[r2SCAN+rVV10] ordered MgTe0.75S0.25 in Pmm2: volume per atom = 30 A^3/atom
[r2SCAN] MnTe2 in P-3m1, (0001) surface: workfunction = 5.0 eV
[r2SCAN] (0001)-oriented MgVMo3N6 surface in P-31m: surface energy per unit area = 2.0 J/m^2
[r2SCAN] NbPdZn2 in P4mm: crystal density = 9.13 g/cc, energy relative to competing phases = 69 meV per atom, cohesive energy per atom = 3.69 eV/atom, total DOS at the Fermi energy = 0.41 per eV per atom
[r2SCAN+rVV10] SrSn2 in P63/mmc: net magnetic moment μ = 0.0 μB per atom
[r2SCAN linear response] CaFe10O16 in C2221: Curie-Weiss temperature from linear response = -1308 K, Curie temperature TC in the mean-field approximation (linear-response method) = 1296 K, magnon stiffness (linear response) = 1216 meV Å²
[r2SCAN] (011)-oriented silver selenite surface in P21/c: E_vac − E_VBM = 5.6 eV
[r2SCAN] Ba4IrO6(O2) in P21/m: net magnetic moment μ = 0.0 μB per atom